r²SCAN with half a core hole run on low-density amorphous InGaZnO₄ (5.53 g/cm³), O atom (of a hydroxyl; neighbours In at 2.18 Å (which has 6 O), In at 2.25 Å (6 O); H at 0.967 Å; 0.97 Å from the defect) at interstitial H (charge +1; as a hydroxyl; nearest metals In at 2.7 Å, In at 2.8 Å, In at 3.0 Å, Ga at 3.2 Å and Ga at 3.3 Å), broadening width 1 eV, energies corrected to reproduce the experimental peak in ZnO (remark: not checked against measurements; a learned potential made the glass; includes a lasting rearrangement of the glass) finished: absolute height of the 1st of 2 peaks in the oxygen K-edge absorption spectrum = 0.99 Mb, O K-edge absorption cross section at the 2nd of 2 peaks = 0.92 Mb
r²SCAN with a full core hole run on a-Ga-Zn-O (cation ratio Ga:Zn = 2:1), O atom (neighbours Zn at 1.87 Å (which has 4 O), Ga at 1.88 Å (5 O), Zn at 1.95 Å (4 O)), quenched structure 8, no defects, broadening of 1 eV, energy axis shifted so the ZnO peak matches experiment (remark: not checked against measurements; a learned potential made the glass) finished: absolute height of the 1st of 3 peaks in the oxygen K-edge absorption spectrum = 1.16 Mb, O K-edge absorption cross section at the 2nd of 3 peaks = 0.64 Mb, maximum cross-section of the 3rd of 3 peaks in the O K-edge absorption spectrum = 0.39 Mb
LAK with a full core hole on r²SCAN geometries run on a-Ga-Zn-O (cation ratio Ga:Zn = 1:1), O atom (of a hydroxyl; neighbours Ga at 1.93 Å (which has 5 O), Zn at 2.02 Å (5 O), Zn at 2.14 Å (4 O); H at 0.983 Å; 0.98 Å from the defect) at interstitial H (charge +1; as a hydroxyl; nearest metals Zn at 2.3 Å, Ga at 2.6 Å, Ga at 2.6 Å, Zn at 2.6 Å and Zn at 2.7 Å), broadening width 1 eV, energies corrected to reproduce the experimental peak in ZnO (remark: not checked against measurements; a learned potential made the glass) finished: absolute height of the 1st of 2 peaks in the oxygen K-edge absorption spectrum = 1.09 Mb, O K-edge absorption cross section at the 2nd of 2 peaks = 1.36 Mb
LAK with a full core hole on r²SCAN geometries run on amorphous indium gallium zinc oxide with an atomic ratio of In:Ga:Zn = 3:2:1, O atom (neighbours Ga at 1.82 Å (which has 4 O), Zn at 2.05 Å (4 O), Zn at 2.12 Å (5 O), In at 2.18 Å (5 O); 2.57 Å from the defect) at an O vacancy (charge 0; the missing O was bonded to 2 In and 1 Ga; nearest metals In at 1.7 Å, In at 1.8 Å, Ga at 2.4 Å, In at 3.0 Å and Ga at 3.4 Å), broadening width 1 eV, energies corrected to reproduce the experimental peak in ZnO (remark: not checked against measurements; a learned potential made the glass) finished: absolute height of the 1st of 2 peaks in the oxygen K-edge absorption spectrum = 1.07 Mb, O K-edge absorption cross section at the 2nd of 2 peaks = 0.36 Mb